| Compound | Space group | System | lab value | Method | Remark | Calculated band gap [eV] |
|---|---|---|---|---|---|---|
| tetragonal Mg2GeSiN4 | #82 | - | - | hybrid DFT (HSE06) | - | 4.80 |
| rhombohedral Ba-La-Fe-Co compound Ba2La4FeCo | #160 | 1:1 superlattice | - | HISS | - | 0.00 |
| monoclinic Ta-Co-Ag-Cu compound Ta2CoAgCu4 | #11 | 2:2 superlattice | - | DFT-PBEsol | - | 0.00 |
| trigonal tantalum niobium telluride (TaNbTe4) | #156 | 2:2 superlattice | - | HSE06+D3(BJ) | - | 0.00 |
| AlB2-type CrB2 | - | - | band gap = 0 eV (a metal, no gap) | DFT (r2SCAN) | - | 0.00 |
| Au3GaSe4 | I-42m | - | - | WC | - | 0.00 |
| tetragonal Nb-Ni-Ru compound Nb2NiRu | #123 | 1:1 superlattice | - | DFT-PBEsol | - | 0.00 |
| ZrTiSi2 | Pmn21 | - | - | DFT (r2SCAN) | - | 0.00 |
| tetragonal lanthanum yttrium nitride (LaYN2) | #123 | 1:1 superlattice | - | rSCAN | - | 0.00 |
| PbAt2 | - | sheet, parallel bilayer, At-on-Pb stacking | - | HSE12 | - | 2.72 |
| orthorhombic tungsten boride (W2B3) | #63 | - | - | hybrid DFT (HSE06) | - | 0.00 |
| tetragonal magnesium aluminum yttrium carbide (MgAlY6C2) | #123 | 1:1 superlattice | - | hybrid DFT (HSE06) | - | 0.00 |
| orthorhombic Ir-Co-Ni compound Ir2Co3Ni3 | #25 | 1:1 superlattice | - | r2SCAN+rVV10 | - | 0.00 |
| orthorhombic barium strontium titanium oxide (BaSrTi2O6) | #25 | 1:1 superlattice | Ba0.5Sr0.5TiO3 (alloy, Pm-3m): optical gap = 3.2 eV (film, spin-coated at 8000 rpm on Si(100), annealed 850 C, reflectance Tauc plot) | WC | - | 1.99 |
| tetragonal Zn2STe | #122 | - | ZnS0.5Te0.5 (alloy): band gap = 2.36 eV | DFT-PBEsol | - | 1.45 |
| orthorhombic Ag-Cu-Co-Sn compound AgCuCoSn | #47 | - | - | hybrid DFT (HSE06) | - | 0.00 |
| tetragonal Nb-W-Al compound Nb2WAl | #123 | - | - | hybrid DFT (HSE06) | - | 0.00 |
| Nb6GeSb | P-4m2 | 2 + 2 superlattice | - | hybrid DFT (HSE06) | - | 0.00 |
| HfSSe | - | sheet, parallel bilayer, Se-on-S stacking | - | GLLB-SC | - | 1.56 |
| PtMn2Ni2 | P4/m | 1 + 1 superlattice | - | DFT (LDA) | - | 0.00 |
| tetragonal rubidium manganese chloride (Rb2MnCl4) | #139 | - | - | DFT (LDA) | not the ground state | 0.44 |
| tetragonal YPt2B2C | #139 | - | band gap = 0 eV (LuNi2B2C type, a metal, no gap) | r2SCAN+rVV10 | - | 0.00 |
| antiperovskite AlY3C | - | - | - | DFT (r2SCAN) | - | 0.00 |
| trigonal Hg5ZnSeSTe4 | #156 | 1:1 superlattice | - | hybrid DFT (HSE06) | - | 0.00 |
| tetragonal Sc2SeSF2 | #99 | 1:1 superlattice | - | DFT (LDA) | - | 0.54 |
| orthorhombic Ca-Co-Ga compound CaCo2Ga2 | #70 | - | - | hybrid DFT (HSE06) | doubtful | 0.35 |
| Ti | Im-3m | - | band gap = 0 eV (β (bcc), metallic, no gap) | N12-SX | - | 0.00 |
| cubic Be-Ir-Al compound Be4IrAl | #216 | - | - | DFT (LDA) | - | 0.79 |
| orthorhombic Ag4Si2TeSSe4 | #26 | 2:2 superlattice | - | B3PW91 | - | 1.69 |
| trigonal SrPbH2O2ClBr | #156 | 1:1 superlattice | - | DFT (r2SCAN) | - | 3.44 |
| AlAg | P-3m1 | 4 + 4 superlattice | - | hybrid DFT (HSE06) | - | 0.00 |
| HfTiW4N2 | P21/m | 2 + 2 superlattice | - | hybrid DFT (HSE06) | - | 0.00 |